DFT results

Within r2SCAN, Sn₂Ti₅N₃ (space group R3̄m) is found to have a unscreened plasma energy of free electrons of 4.17 eV, a least unscreened plasma energy over polarisations of 3.08 eV, a plasmonic quality −ε1/ε2 at 633 nm of 0.15, a sunlight absorbed by an opaque piece of 39 %, a daylight through a 10 nm film of 24 % and a mean interband ε2 from 800 to 2500 nm of 47.

Zn₂PdHf₃ (space group P4mm) was studied in r2SCAN, where its unscreened plasma energy of free electrons equals 2.85 eV, its least unscreened plasma energy over polarisations equals 1.52 eV, its lowest plasmon equals 15.43 eV, its sunlight absorbed by an opaque piece equals 46 %, its daylight through a 10 nm film equals 21 % and its width of hyperbolic range equals 0.00 eV.

Sc₂AsS (space group R3̄m) was studied in r2SCAN, where its unscreened plasma energy of free electrons equals 4.93 eV, its least unscreened plasma energy over polarisations equals 4.85 eV, its lowest plasmon equals 18.64 eV, its sunlight absorbed by an opaque piece equals 55 %, its daylight through a 10 nm film equals 53 % and its width of hyperbolic range equals 0.00 eV.

Within r2SCAN, Ni₂La₃P₂N₃ (space group I4/mmm) is found to have a unscreened plasma energy of free electrons of 3.14 eV, a least unscreened plasma energy over polarisations of 1.19 eV, a lowest plasmon of 12.85 eV, a sunlight absorbed by an opaque piece of 63 %, a daylight through a 10 nm film of 47 % and a width of hyperbolic range of 0.13 eV.